{"compound": "planar-constrained hexagonal h-ZnO with 16.7% of the cations replaced by Mg", "system": "clamped to the wurtzite phase's (0001) plane at +3% biaxial strain, one quasi-random Zn40Mg8O48 cell", "method": "r2SCAN+rVV10", "Bader charge of Zn (average) [e]": 1.30, "Bader charge of Mg (average) [e]": 1.74, "Bader charge of O (average) [e]": -1.38}
{"compound": "Ge", "system": "point defect Auᵢ", "method": "r2SCAN with HSE06 band edges", "remark": "a lower state may be missing; this method missed its lab check", "maximum stable charge state, q_max [e]": 1}
{"compound": "monoclinic HfO2(010) between Pt(111) electrodes", "system": "O atom (bonded to 2 Hf at 2.00 to 2.06 Å and 1 Pt at 2.07 Å; 2.0 Å into the monoclinic HfO2(010) from the electrode's outer plane) in a stack", "method": "r2SCAN ΔSCF", "remark": "atoms' shifts narrowly missed their lab check; one small model of the interface; the oxide's binding energies are probably too high", "O 1s binding energy relative to the Fermi level, calibrated to one measured line [eV]": 529.81}
{"compound": "Ag(111) with a terrace Cl coverage of 3.5 nm⁻²", "system": "etch step *AgCl + *Cl → AgCl2(g) (the Ag is an adatom, and takes Cl from the terrace), 1.15 nm² cell", "method": "r2SCAN+rVV10", "remark": "not checked against measurements; the open-shell product is less sure", "ΔE_rxn including desorption of the products [eV]": 3.67, "ΔE_des of the volatile product from its most stable adsorbed configuration located [eV]": 3.99}
{"compound": "amorphous HfO₂/amorphous In₂O₃ heterostructure", "system": "model's 13 O atoms bonded to two Hf and one In in the amorphous HfO2 in a stack", "method": "PBEsol on HSE06 geometries", "remark": "atoms' shifts narrowly missed their lab check; one small model of the interface; includes this model's interface dipole", "avg. initial-state O 1s CLS vs. mean BE in the a-In₂O₃ interior [eV]": -0.41, "lowest initial-state O 1s BE shift with respect to the average line position inside the a-In₂O₃ [eV]": -0.87, "max initial-state ΔEB(O 1s) relative to the average EB inside the amorphous In₂O₃ [eV]": -0.03}
{"compound": "free-standing (011) slab of polar orthorhombic (Pca21) ZrO₂ with 8 cation layers", "system": "polar axis c, with 2 × (O replaced by 2 F) on each face per 38 Å² cell", "method": "r2SCAN+rVV10", "remark": "the same calculation in HSE06 missed its lab check; it may have no barrier to the lower form; only metastable; the k-mesh can miss a band edge", "bulk-referenced ionization potential of the positively polarized surface [eV]": 8.80, "ionization energy from the bulk VBM at the negative polar surface [eV]": 10.26}
{"compound": "Σ21 (4-21)[11-2] symmetric tilt grain boundary in fcc Ir", "method": "r2SCAN", "nearest-neighbour Ir–Ir spacing (minimum) [Å]": 2.51}
{"compound": "amorphous HfO2 between TaN(001) electrodes", "system": "Ta atom (bonded to 4 N at 2.14 to 2.27 Å; 0.3 Å outside the electrode's outer plane) in a stack", "method": "PBEsol ΔSCF on r2SCAN geometries", "remark": "atoms' shifts narrowly missed their lab check; one small model of the interface", "Ta 4f binding energy relative to gas-phase TaF₅ (solid referenced to the Fermi level, gas to the vacuum level) [eV]": -11.80, "relative Ta 4f binding energy (mean line inside the electrode set to zero) [eV]": -0.46, "Ta 4f XPS shift (initial-state part, referenced to the average peak position inside the electrode) [eV]": -0.48, "final-state contribution to the Ta 4f core-level shift relative to the mean line inside the electrode [eV]": 0.02}
{"compound": "Ta on W's site beside O on Se's site in free-standing monolayer 2H-WSe2", "method": "HSE06", "favored charge state with the Fermi energy at the gap centre [e]": -1, "highest thermodynamically stable charge state [e]": 0.00, "lower limit of the stable charge-state range [e]": -1}
{"compound": "interstitial C near the interface of SiO₂ with the polar 4H-SiC faces, (0001) and (000-1)", "system": "2.1 Å into the amorphous SiO2 from interface 1, the Si face, (0001), of 4H-SiC against SiO2, bonded to 1 O at charge +2, bonded to 1 H + 1 O + 1 Si at charge -1, Fermi level at the VBM of 4H-SiC, against graphite", "method": "HSE06", "remark": "one site in one model; probably a metastable form; the defect moves or rebonds away from this site; not checked against measurements", "E_f (q = +1) [eV]": 2.45}
{"compound": "the gas-phase ion-pair formation e⁻ + GeMe3(NEt2) → GeMe3⁻ + NEt2⁺ (rearranged) + e⁻", "method": "r2SCAN-D4//ωB97X-D3(BJ)", "remark": "not checked against measurements", "thermodynamic threshold (T = 0 K) [eV]": 7.00}
{"compound": "CoSi₂", "system": "(2 2 1) surface plane, fluorite structure, unreconstructed, terrace ending in a whole Si-Co-Si layer, vicinal to (111), second lowest-energy edge termination in PBEsol at midway chemical potentials, whose least coordinated atom is Si with 4 neighbours, with 1 more Si atom per period than the crystal and its terraces would have", "method": "LDA on rescaled PBEsol geometries", "remark": "not checked against measurements", "surface energy σ (chemical potentials midway between the pure elements' limits) [J/m2]": 2.23}
{"compound": "(0001)-oriented SiC (4H polytype) with one hydrogen atom bonded to each uppermost silicon atom", "system": "band of the Si-H stretch of SiH bonded to three C (5 modes per cell) at the reacting site before the step Si-H* + HfCl4 → Si-HfCl3* + HCl, 1.0 nm² cell", "method": "rev-vdW-DF2", "average length of the stretching bonds [Å]": 1.502}
{"compound": "B-Ta₂O₅", "system": "point defect Y_Ta", "method": "DD-RSH-CAM", "remark": "a further charge may be stable", "maximum stable charge state, q_max [e]": 0.00, "lower limit of the stable charge states [e]": -2}
{"compound": "GaAs", "system": "point defect V_As, charge +2, spin 1/2, about C3v symmetry, nucleus: Ga with 3 As at 2.40 Å, 4.5 Å from the atom with the most spin", "method": "DD-PBE0 on HSE06 geometries", "remark": "this charge is never the stable one", "net spin within the atom's Voronoi cell [electrons]": 0.102}
{"compound": "Σ3 (112)[11̄0] symmetric tilt CSL boundary in CsCl-type IrAl with Ir substituted by W", "system": "one solute atom per 0.88 nm²", "method": "PBEsol", "remark": "not checked against measurements", "effect of solute on work of separation, per solute atom, Rice-Wang (positive = cohesion-enhancing, negative = embrittling), without solute rearrangement to other surface sites [eV]": 1.00}
{"compound": "Rh₃In₂S₂", "space_group": "R3̄m", "system": "r2SCAN structure", "method": "r2SCAN + SOC", "(ρ₀λ)_a, constant mean free path [×10⁻¹⁶ Ω m²]": 20.6, "resistivity–mean free path product for transport along c, constant-λ approximation [×10⁻¹⁶ Ω m²]": 20.1, "ρ×λ figure of merit (constant mean free path, from the isotropic average of the conductivity tensor) [×10⁻¹⁶ Ω m²]": 20.4}
{"compound": "pristine tungsten (110) substrate", "system": "O atom (bonded to H and C, and to W of the surface) of intact adsorbed HCOOH, coverage 0.88 per nm²", "method": "PBEsol ΔSCF on r2SCAN+rVV10 geometries", "remark": "its lab check passed, but had no case like this", "O 1s binding energy (referenced to the Fermi level, calibrated to one measured line) [eV]": 533.46}
{"compound": "reaction AlCpCl* → Al(Cp)* + Cl* on Al/Sc-terminated Al3Sc(111)", "method": "harmonic transition-state theory on optB88-vdW//rev-vdW-DF2", "remark": "the same calculation in rev-vdW-DF2 missed its lab check on barriers", "log10(kf/s⁻¹) at 200 °C": 10.6, "log10(kf/s⁻¹) at 300 °C": 11.0, "log10(kf/s⁻¹) at 400 °C": 11.3, "log10 of the backward rate constant in site⁻¹ s⁻¹ at 300 °C and unit coverages": 10.6}
{"compound": "hydroxylated m-HfO₂(1̄11) with 2.3 terminal and 2.3 bridging OH groups per nm²", "system": "band of the bend of OH bonded to two Hf (the 3rd highest in wavenumber of 4 such; one mode per cell) at the reacting site after the step O-H* + SiMe3(NMe2) → O-SiMe3* + HNMe2, 1.3 nm² cell", "method": "r2SCAN+rVV10", "remark": "not checked against measurements; the product may have lower forms", "infrared intensity I⊥ (per cell, field perpendicular to the surface plane) [km/mol]": 2.2}
{"compound": "F_O defect in a-In-Zn-O (In/Zn = 5/1)", "system": "mean over sites", "method": "r2SCAN", "remark": "a learned potential made the glass; not checked against measurements; the sites that gave a value needn't be typical", "ΔE for filling V_O with ½F₂ (q = +2 → +1, EF = E_CBM, negative if favorable) [eV]": -3.96, "ΔE for filling V_O with ½F₂ (q = 0 → +1, EF = E_CBM, negative if favorable) [eV]": -5.37}
{"compound": "the gas-phase dissociative electron attachment e⁻ + SiH2(SH) → SiH(SH)⁻ + H", "method": "CCSD(T)//ωB97X-D3(BJ)", "remark": "not checked against measurements", "thermodynamic threshold (T = 0 K) [eV]": 1.46}
{"compound": "Si(100)-2×1 fully covered by H–Si–Si–OH dimers with the same orientation along the row", "system": "reaction O-[C3H9Si]* + Ru(EtCp)2 → O-Ru(EtCp)* + [C3H9Si]EtCp (Ru(EtCp)2 = bis(ethylcyclopentadienyl)ruthenium) at a full inhibitor layer of (dimethylamino)trimethylsilane (bound by SiMe3(NMe2) + H* → SiC3H9* + C2H7N; 3.4 per nm²), 1.18 nm² cell", "method": "HSE06-D3(BJ)//r2SCAN+rVV10", "remark": "not checked against measurements; crowded by its periodic images; from a constrained structure, not a true saddle", "reaction barrier from the adsorbed state [eV]": 6.87}
{"compound": "two-step (AB) thermal ALD of Mo on single-crystal Mo(321), A = Mo(C₆H₆)₂, B = H₂", "system": "doses: 10 Pa for 2 s then 100 Pa for 10 s, with 5 s purges", "method": "a mean-field microkinetic model on RPBE//rev-vdW-DF2 (worse than guessing on published processes)", "remark": "this model missed its lab check; every site acts as a step edge in the model; the precursor already loosens a ligand as it lands; the model has no sink for the precursor's carbon, so any that stays limits growth; saturation is unsure, as dense layers rebuild the surface; no growth of Mo, with solid C favoured; that may be false, as this functional puts deposition too far uphill", "net Mo gain per ALD cycle at a substrate temperature of 300 °C [atoms/nm²]": 0.00}
{"compound": "β-Si3N4(0001) with 6.0 F and 6.0 NH per nm²", "system": "recoil ejection of NH from the surface, kick along the outward normal to the group NH as a whole, which has 2 N-Si bonds to the surface and whose N lies 1.32 Å below the highest atom, 1.50 nm² cell at 0 K", "method": "PBEsol on r2SCAN geometries", "remark": "not checked against measurements", "unrelaxed binding energy of NH (cost of removal as a neutral unit, all atoms fixed) [eV]": 7.86}
{"compound": "nitrided SiO2 on Si0.75Ge0.25(110) strained to Si", "system": "Si atom (bonded to 1 H at 1.49 Å, 2 Si at 2.33 to 2.36 Å and 1 Ge at 2.38 Å; 0.7 Å into the Si0.75Ge0.25 from the interface) in a stack", "method": "PBEsol ΔSCF on HSE06 geometries", "remark": "atoms' shifts narrowly missed their lab check; one small model of the interface; the frozen core made Si's shifts 12% too large in test molecules", "silicon 2p binding energy minus its average over the interior of the Si₀.₇₅Ge₀.₂₅ [eV]": -0.06, "initial-state shift ΔEB of the Si 2p level relative to its mean in the interior of the Si₀.₇₅Ge₀.₂₅ [eV]": -0.38, "final-state part of the Si 2p CLS (vs. Si₀.₇₅Ge₀.₂₅ interior mean) [eV]": 0.32}
{"compound": "tetragonal (P42/nmc) ZrO2 with Ga on 6.25% of the cation sites and compensating vacancies on 1.56% of the O sites", "system": "stress-free, one quasi-random Zr30Ga2O63 cell", "method": "r2SCAN+rVV10", "Bader charge of Ga (average) [e]": 1.99, "Bader charge of Zr (average) [e]": 2.69, "Bader charge of O (average) [e]": -1.34}
{"compound": "gas-phase dissociation SiEtCl⁺ → SiEt + Cl⁺", "method": "ωB97M-V//ωB97X-D3(BJ)", "remark": "not checked against measurements", "ΔE of dissociation at 0 K [eV]": 9.26}
{"compound": "hydrogenated amorphous silicon carbonitride (SiCN:H) with 39% H (modelled as Si36N22C28H54)", "system": "one Kr atom, at one cell's bottleneck, centred 1.34 Å from the nearest atom of the undisturbed glass, closest contact Kr to H 2.40 Å", "method": "PBE0-D3(BJ) on r2SCAN+rVV10 geometries", "remark": "not checked against measurements; the glass is a bond-switching model", "permeation activation energy EP (maximum along the most favorable pathway through the glass, measured from the free gas) [eV]": 2.14, "migration barrier from the lowest-energy site to the highest saddle point on the most favorable path through the glass [eV]": 2.48}
{"compound": "tetragonal (P42/nmc) Hf0.5Zr0.5O2 with Be on 3.12% of the cation sites and compensating vacancies on 1.56% of the O sites", "system": "clamped to the polar phase's (001) plane at +2% biaxial strain, in its own lowest orientation, one quasi-random Zr16Hf15BeO63 cell", "method": "LDA", "remark": "not checked against measurements; the tetragonal cell is distorted, and is tetragonal only on average", "average high-frequency dielectric constant ε∞": 5.19}
{"compound": "C₈H₄O₄²⁻(aq)", "system": "singlet; ligand, in any protonation state: phthalate", "method": "ωB97M-V/SMD//B3LYP-D4 with no outer waters", "q_IAO(most negative donor atom) [e]": -0.77}
{"compound": "the gas-phase ion-pair formation e⁻ + Re(OH)3 → Re(OH)2⁺ + OH⁻ + e⁻", "method": "B2GP-PLYP-D3(BJ)//ωB97X-D3(BJ)", "remark": "not checked against measurements; includes a large, rough spin-orbit shift; a ground state's spin is unsure", "thermodynamic threshold (T = 0 K) [eV]": 9.87}